Simulation summary

amorphous HfO2 with 6.7 OH per nm², reaction O-H* + Y(MeCp)3 → O-Y(MeCp)2* + MeCpH (Y(MeCp)3 = tris(methylcyclopentadienyl)yttrium) at a full inhibitor layer of butanethiol (bound by BuSH + OH* → C4H9S* + H2O; 3.3 per nm²), less one molecule per cell,, 1.19 nm² cell, gas at 10 Pa by transition-state theory on optB88-vdW//r2SCAN+rVV10 (remark: not checked against measurements; an unconfirmed saddle; one patch of a glass that a learned potential made; the separated products may be too high; with estimated vibrations) => log10 of the net rate per site in s⁻¹ at 150 °C, ignoring competing reactions 3.6, log10 of the net rate per site in s⁻¹ at 250 °C, ignoring competing reactions 4.1, log10 of the net rate per site in s⁻¹ at 350 °C, ignoring competing reactions 4.0
bare Ru(0001), reaction Ru(EtCp)2 → C14H17Ru* + H* (by C-H scission; Ru(EtCp)2 = bis(ethylcyclopentadienyl)ruthenium) at a full inhibitor layer of 1,3-diisopropylimidazol-2-ylidene (bound by IiPr → C9H15N2* + ½ H2; 1.9 per nm²), less one molecule per cell,, 1.57 nm² cell, gas at 10 Pa by transition-state theory on r2SCAN+rVV10 (remark: not checked against measurements; assumes that the H is carried off; with estimated vibrations) => log10 of the net rate per site in s⁻¹ at 150 °C, ignoring competing reactions 4.2, log10 of the net rate per site in s⁻¹ at 250 °C, ignoring competing reactions 4.1, log10 of the net rate per site in s⁻¹ at 350 °C, ignoring competing reactions 4.1
pristine TiN(100), reaction [C4H9S]* + InMe3 → Me* + [C4H9S]InMe2 (InMe3 = trimethylindium) at a full inhibitor layer of butanethiol (bound by BuSH → C4H9S* + ½ H2; 5.6 per nm²), less one molecule per cell,, 1.78 nm² supercell, gas pressure 10 Pa by transition-state theory on optB88-vdW//r2SCAN+rVV10 (remark: not checked against measurements; from a constrained structure, not a true saddle; in the adsorbed product the ligand only bridges to the surface; its electronic state is in doubt; the products lie above the transition state; the reference layer relaxed to a lower form; the separated products may be too high; the top may be a constrained point on the way into the layer; with estimated vibrations) => log10 of the net rate per site in s⁻¹ at 150 °C, ignoring competing reactions -10.4, log10 of the net rate per site in s⁻¹ at 250 °C, ignoring competing reactions -7.3, log10 of the net rate per site in s⁻¹ at 350 °C, ignoring competing reactions -5.3
bare W(110) surface, reaction [C6H5N]H* + Ta(NtBu)(NMe2)3 → [C6H5N]Ta(NtBu)(NMe2)2* + HNMe2 (Ta(NtBu)(NMe2)3 = (tert-butylimido)tris(dimethylamido)tantalum) at a full inhibitor layer of aniline (bound by aniline → C6H6N* + ½ H2; 2.7 per nm²), less one molecule per cell,, 1.48 nm² supercell, gas pressure 10 Pa by transition-state theory on optB88-vdW//r2SCAN+rVV10 (remark: not checked against measurements; from a constrained structure, not a true saddle; its electronic state is in doubt; with estimated vibrations) => log10 of the net rate per site in s⁻¹ at 150 °C, ignoring competing reactions 0.5, log10 of the net rate per site in s⁻¹ at 250 °C, ignoring competing reactions -0.9, log10 of the net rate per site in s⁻¹ at 350 °C, ignoring competing reactions -1.8
a-SiO₂ with a surface OH coverage of 4.1 per nm², reaction O-H* + Ru(EtCp)2 → O-Ru(EtCp)* + EtCpH (Ru(EtCp)2 = bis(ethylcyclopentadienyl)ruthenium) at a full inhibitor layer of (3-aminopropyl)triethoxysilane (bound by APTES + H* → SiC7H18NO2* + C2H6O; 1.4 per nm²), less one molecule per cell,, 1.45 nm² supercell, gas pressure 10 Pa by transition-state theory on rev-vdW-DF2//r2SCAN+rVV10 (remark: not checked against measurements; one patch of a glass that a learned potential made; the slab has a lower form; with estimated vibrations) => log10 of the net rate per site in s⁻¹ at 150 °C, ignoring competing reactions -19.3, log10 of the net rate per site in s⁻¹ at 250 °C, ignoring competing reactions -16.3
bare Cu(111) surface, reaction HfCp(NMe2)3 → Hf(C5H5)(NMe2)2* + NMe2* (HfCp(NMe2)3 = (cyclopentadienyl)tris(dimethylamido)hafnium) at a full inhibitor layer of octylphosphonic acid (bound by OctPO3H2 → PC8H18O3* + ½ H2; 5.4 per nm²), 1.48 nm² supercell, gas pressure 10 Pa by transition-state theory on optB88-vdW//r2SCAN+rVV10 (remark: not checked against measurements; a structure isn't fully relaxed; a surface atom is drawn up, over an unknown barrier; from a constrained structure, not a true saddle; its electronic state is in doubt; the final products' energy is unknown; with estimated vibrations) => log10 of the net rate per site in s⁻¹ at 150 °C, ignoring competing reactions -43.9, log10 of the net rate per site in s⁻¹ at 250 °C, ignoring competing reactions -36.6, log10 of the net rate per site in s⁻¹ at 350 °C, ignoring competing reactions -31.6